DFT results

At the r2SCAN level, GaNbWO6 (space group Pbcn) shows a magnetic moment per atom of 0.00 μ_B/atom.
According to r2SCAN, HoCu2O4 (space group C2/c) (remark: 4f moments left out) has a magnetic moment per atom of 0.00 μ_B/atom.
At the HSE06 level, Mg3MnScN4 (space group P2/c) shows a magnetic moment per atom of 0.00 μ_B/atom.
At the r2SCAN level, BaVC (space group P4mm) (remark: the magnetic order is undecided) shows a magnetic moment per atom of 0.04 μ_B/atom.